Simulation summary

Calculations on a Si dangling bond (backed by three O) with B in place of the Si (charge 0; 4.1 Å into the amorphous SiO2 from the interface; nearest its centre are B at 0.0 Å, O at 1.4 Å and O at 1.4 Å) in a stack of SiO2-covered Si(110) with PBEsol on HSE06 geometries (remark: atoms' shifts narrowly missed their lab check; one small model of the interface) yield a defect-induced initial-state O 1s binding-energy shift averaged over 2 atoms 3.4 Å from the defect center of 0.03 eV, a defect-induced O 1s BE shift in the initial-state approximation (one atom, 3.5 Å from the defect center) of -0.01 eV, a defect-induced O 1s BE shift in the initial-state approximation (one atom, 3.6 Å from the defect center) of -0.02 eV, a defect-induced O 1s BE shift in the initial-state approximation (one atom, 3.7 Å from the defect center) of 0.02 eV, a defect-induced O 1s BE shift in the initial-state approximation (one atom, 3.8 Å from the defect center) of 0.02 eV and a defect-induced O 1s BE shift in the initial-state approximation (one atom, 3.9 Å from the defect center) of 0.04 eV.